Simulation summary

hexagonal MoTeSe(112̄8) surface (No. 186)
functional: r2SCAN+rVV10
surface energy: 0.86 J/m^2

monoclinic LiSr₂Zn₂GaN₄ (No. 12)
functional: DFT (r2SCAN)
bulk modulus B: 113 GPa

rhombohedral ZnZrO₃ (No. 148)
functional: DFT (r2SCAN)
mass density: 5.83 g/cm3
energy relative to competing phases: 126 meV atom⁻¹
cohesive energy per atom: 5.91 eV per atom

monoclinic TaW₃B₄(112̄) surface (No. 8)
functional: DFT (r2SCAN)
surface energy: 2.77 J/m^2

orthorhombic Sc₃Co (No. 62), H in an interstitial position (Hᵢ)
functional: DFT (r2SCAN)
binding energy of a single interstitial H atom: 0.97 eV
lattice volume expansion due to a single hydrogen interstitial: -0.2 Å³
change in total cell magnetisation on addition of one hydrogen atom: 0.00 μ_B

orthorhombic CdGeSe₂ (No. 62)
functional: DFT (r2SCAN)
heat of formation: -0.42 eV per atom

monoclinic Hf₂MoC₃(101̄) surface (No. 12)
functional: DFT (r2SCAN)
surface energy: 1.57 J/m^2

Zn16TiSi15N32 (P1)
functional: r2SCANh
mass density: 4.93 g/cm3
energy relative to competing phases: 7 meV atom⁻¹